DFT results

Zn3Tl3Al2GaO12 (Cm, #8) by WC → mean electron mass 0.17 electron masses
FeMoAs2 (Pmn2_1, #31) by DFT (PBE) → lattice constant a 3.348 Å, lattice constant b 5.810 Å, lattice constant c 6.343 Å
Sc3AlGaN5 (Cmcm, #63) by r2SCAN meta-GGA → density 4.769 g/cm³, mean distance to the nearest neighbour 2.119 Å, lattice constant a 4.386 Å, lattice constant b 21.84 Å, lattice constant c 4.386 Å, mean distance from Ga to its 6 nearest neighbours 2.203 Å
LiP5 (Pna2_1, #33), germanium substitutional on phosphorus (site 5 of 5), 1/20 substitution by DFT (PBEsol) (remark: doubtful: it includes the strain energy of another functional's geometry) → substitution energy 1.1 eV
Li2GaPTe, slab model of the (110) surface, roughly 10 angstroms thick, using the ordered phase's crystallographic axes, outermost lithium atoms replaced by sodium by DFT (PBEsol) → work function 2.6 eV
rock-salt YSe, tellurium substitutional on selenium, 1/16 substitution by r2SCAN meta-GGA → lattice constant a 5.788 Å, mean distance from the doped site to its 6 nearest neighbours 3.029 Å, change in volume per atom 1.498 %
Hg2AsI (R3m, #160), chlorine substitutional on iodine, 1/7 substitution by DFT-LDA → density of states within about 0.4 eV of the Fermi level 0.122 states/eV per atom
C14 YOs2 (P6_3/mmc, #194), lanthanum substitutional on yttrium, 1/12 substitution by MACE-MPA-0 (machine-learned potential) → substitution energy 0.9 eV
MoW2S6, neutral antisite sulfur on the molybdenum sublattice in a sheet, 36-atom supercell, referenced to the pure elements by DFT (PBEsol) → defect formation energy 6.2 eV
GaAs, slab model of the (110) surface, thickness ~8 Å, Sb replacing the outermost As atoms by revPBE → electron affinity 3.4 eV
Zr4S2Se3Te3 (P3m1, #156), neutral selenium-site vacancy (site 3 of 3), supercell of 48 atoms by r2SCAN+rVV10 → mean outward shift of the defect site's first shell of neighbours 0.292 Å, largest shift of a host atom 0.700 Å
Ta6CN2 (P312, #149) by r2SCAN meta-GGA → density of states within about 0.4 eV of the Fermi level 0.290 states/eV per atom, shear modulus (Hill average) 156.1 GPa, Young's modulus (Hill average) 398.4 GPa, highest zone-centre vibration of the computed cell 680.8 cm⁻¹, Poisson's ratio (Hill average) 0.276, longitudinal speed of sound in a polycrystal 5.718 km/s
Ga5PAs4 (Cm, #8), neutral arsenic-site vacancy (site 1 of 4), supercell of 30 atoms by PBE0 → theoretical widest gap near the Fermi level 0.350 eV, theoretical gap between filled and empty levels 0.000 eV [measured: GaP0.2As0.8 (alloy, F-43m): band gap 1.67 eV (polycrystal, 1e+17 carriers per cm³, 300 K, direct, electroreflectance)]
SnGe2C3 (P3m1, #156) by TPSS → theoretical band gap 1.2 eV
ZnInAlO4 (R3m), neutral Al vacancy, 49-atom cell by r2SCAN meta-GGA → theoretical widest gap near the Fermi level 2.228 eV, theoretical gap between filled and empty levels 0.000 eV
CrB, slab model of the (001) surface, thickness ~9 Å, Mo replacing the outermost Cr atoms by DFT (PBEsol) → density of states within about 0.2 eV of the Fermi level 0.759 states/eV per atom
rhombohedral B13C2, neutral antisite carbon on the boron sublattice (next to 5 B and 1 C), supercell of 30 atoms by r2SCAN meta-GGA → mean outward shift of the defect site's first shell of neighbours -0.014 Å, largest shift of a host atom 0.116 Å
Fe (Fm-3m), (001) surface, 3.4 Å film by DFT-LDA (remark: doubtful) → density of states within about 0.2 eV of the Fermi level 2.415 states/eV per atom
MgZn3O4 (Pm-3m, #221) by DFT (PBEsol) → highest zone-centre vibration of the computed cell 471.8 cm⁻¹, energy of mixing from ZnO and MgO in the Fm-3m structure -6.603 meV/atom
Ga5AlN6 (Cm, #8), silicon substitutional on gallium (site 2 of 5), 1/20 substitution by r2SCAN meta-GGA → substitution energy 0.5 eV
MnP-type PdSn, (001) slab, 12.6 Å thin film by rev-vdW-DF2 → theoretical band gap 0.0 eV [measured: bulk PdSn (B31, Pnma): band gap 0 eV (a metal, no gap)]
LiMnS2 (R-3m, #166) by MACE-MPA-0 (machine-learned potential) (remark: not the ground state) → bulk modulus 40 GPa
TiIrO4 (Cmmm), (010) surface, 12.9 Å film by DFT (PBE) → density of states within about 0.2 eV of the Fermi level 0.475 states/eV per atom
AgIn (P-6m2, #187), (11-20) slab, 9.5 Å thin film by DFT (PBEsol) → work function 4.1 eV
Na3LiS4 (P3m1, #156), nitrogen substitutional on sulfur (site 4 of 8), x_N = 4.17% by DFT (PBEsol) → net spin moment of the cell 1 μB, largest spin moment on one atom 0.401 μB
Si4C (R3m), (11-20) surface, 3.5 Å film by r2SCAN meta-GGA → surface energy 0.7 J/m²
zinc-blende InN, (110) slab, 12.5 Å thin film by r2SCAN meta-GGA → surface energy 1.5 J/m²
CaNi2Si (P6_3/mmc, #194), (10-10) slab, 10.3 Å thin film by DFT-LDA (remark: doubtful: it includes the strain energy of another functional's geometry) → surface energy 2.0 J/m²
B2 CoAl (Pm-3m, #221) by DFT-LDA → density of states within about 0.4 eV of the Fermi level 0.411 states/eV per atom, shear modulus (Hill average) 129.9 GPa, Young's modulus (Hill average) 322.4 GPa, elastic constant C11 332.8 GPa, elastic constant C12 145.1 GPa, elastic constant C44 161.4 GPa [measured: Young's modulus 300 GPa (B2, 250 K)]
K2Bi2SnS6 (P-31m, #162) by MACE-MPA-0 (machine-learned potential) → elastic Debye temperature 188.0 K
In6Se5S (Cm) by PET-OMat-S+D3(BJ) (machine-learned potential) → shear modulus (Hill average) 13.97 GPa, Young's modulus (Hill average) 35.81 GPa
BiMn2SbO6 (R3, #146) by DFT (PBEsol) → theoretical gap between filled and empty levels 0.000 eV